Within BEEF-vdW, SnMg2Cs4Si (Amm2) is found to have a transverse speed of sound in a polycrystal of 1.161 km/s and an elastic Debye temperature of 106.8 K.

Pd10ZnCuBi2 (I4/mmm) was studied in PET-OMat-S (machine-learned potential), where its transverse speed of sound in a polycrystal equals 1.885 km/s and its elastic Debye temperature equals 243.6 K.

Within PET-OMAD-S (machine-learned potential), HfZrTiPtAu2Al3 (Pm) is found to have a transverse speed of sound in a polycrystal of 2.348 km/s and an elastic Debye temperature of 302.8 K.

Zr2Hf6C4N (C2/m) was studied in PET-MAD-S 1.6 (machine-learned potential), where its transverse speed of sound in a polycrystal equals 3.154 km/s and its elastic Debye temperature equals 418.0 K.